Computed values

RuO<sub>4</sub>* dissociation to RuO<sub>3</sub>* + O* at the (10-15) surface of ruthenium was studied in RPBE//rev-vdW-DF2 (remark: this method puts whole depositions too far uphill), where its reaction energy relative to isolated adsorbed species, without coadsorbate interactions equals -1.08 eV.
Within r2SCAN+rVV10//rev-vdW-DF2, SiH<sub>3</sub>N(CH<sub>3</sub>)<sub>2</sub>* dissociation to SiH<sub>2</sub>N(CH<sub>3</sub>)<sub>2</sub>* + H* at the (110) surface of molybdenum (remark: not checked against measurements) is found to have a reaction energy relative to isolated adsorbed species, without coadsorbate interactions of -0.32 eV.
The reaction O-H* + O-ZrCl3* → (O)2ZrCl2* + HCl (later ligand exchange; following O-H* + ZrCl4 → O-ZrCl3* + HCl; the grafted Zr is bonded to one O and one OH of the surface) on amorphous SiO<sub>2</sub> with 4.1×10¹⁴ OH/cm² (surface supercell of 1.45 nm²) was studied in r2SCAN+rVV10 (remark: not checked against measurements; one patch of a glass that a learned potential made), where its reaction energy to the separated products equals 0.92 eV, its surface reaction energy excluding product desorption equals 0.53 eV and its desorption energy of the gaseous product equals 0.38 eV.